First-principles data

Q: What does evGW@r²SCAN give for monoclinic WSnO5 (space group C2) (+1% uniaxial deformation along [010])?
A: The computed band-gap energy is 4.6 eV.

Q: What does r²SCANh give for trigonal Zn2BePbS4 (space group P3m1) (same cell size and shape as PbBeZn2Se4)?
A: The computed band-gap energy is 1.1 eV.